Computed values

V₃PO₇ in R3m; HSE06; lattice parameter a: 8.013 Å; unit-cell edge length c: 6.910 Å; density: 3.835 g/cm3; mean NN distance: 1.728 Å; minimum nearest-neighbour distance: 1.517 Å
La₆Sn₂NO in Fm3̄m, P atom occupying a N lattice site, 1 out of 4; mBEEF; density of electronic states g(E) within roughly 0.4 eV on either side of the Fermi level: 0.821 states/eV per atom
ScHfTaO₆ in P4₂nm, (100) slab, slab thickness = 9.6 Å; HSEsol; calculated energy band gap: 5.26 eV
PdSeO3 in C2/m, sheet, 1 layer; optB88-vdW; electron affinity (EA): 4.71 eV
Ca₃RuO₆ in R3̄, neutral Cu interstitial, supercell of 40 atoms; r2SCAN; total magnetization of the cell: 9 Bohr magnetons; largest atomic spin magnetic moment: 1.568 Bohr magnetons
Au12Ag3Al in P4/mmm, Hg substituting for Au (site 2 of 5), 1 in 24; r²SCAN+D3(BJ); substitution energy: 0.68 eV
In3Al2N5 in R-3m, neutral In vacancy (site 1 of 2), 40-atom cell; LDA; calculated widest DOS gap near the Fermi level E_F: 1.435 eV; calculated HOMO-LUMO gap: 0.000 eV [expt.: Al0.40In0.60N (alloy, P63mc): optical gap 2.3 eV (film, 298 K, apparent gap, high residual carrier concentration, optical transmittance)]
Hf2Ni3Cu4 in C2/m, (001) surface, 18.1 Å film; SG4 (remark: doubtful: it includes the strain energy of another functional's geometry); surface energy: 1.91 J m-2
Ti2IrGe2 in P4/mnc, (100) surface, 9.6 Å film; r2SCAN; WF: 4.00 eV
ordered Fe₂Ga₀.₅Al₂.₅ in P4/mmm, (110) slab, slab thickness = 4.1 Å; HSE06; calculated energy band gap: 0.00 eV
RbLaTl2Br6 in R3, Se substituting for Br (2-fold site), 16.7% Se; r²SCAN+SOC; total magnetization of the cell: 0.988 Bohr magnetons; largest atomic spin magnetic moment: 0.319 Bohr magnetons; largest absolute orbital contribution to an atom's magnetic moment: 0.015 Bohr magnetons
SrAg₂GaSn in Imm2, neutral missing Sr atom, supercell of 25 atoms; r2SCAN; density of electronic states g(E) within roughly 0.4 eV on either side of the Fermi level: 0.368 states/eV per atom
ZrCu₇Al₅ in Cm, Zn atom occupying an Al lattice site (next to 5 Al, 8 Cu and 1 Zr), 1 out of 10; r²SCAN+rVV10; substitution energy: 0.51 eV
TiCo₆Al₅ in Cmmm, (010) slab, slab thickness = 12.0 Å; HSE06; density of electronic states g(E) within roughly 0.2 eV on either side of the Fermi level: 0.244 states/eV per atom
CdSbO₂Cl in P2₁/m, (110) slab, slab thickness = 13.2 Å; r2SCAN; surface energy: 0.43 J m-2
V₈Ga₂C₃N₃ in P3̄m1; PBEsol+DMFT; largest long-lived d-shell local moment in the paramagnetic state: 0.395 Bohr magnetons; maximum equal-time d-shell moment: 1.832 Bohr magnetons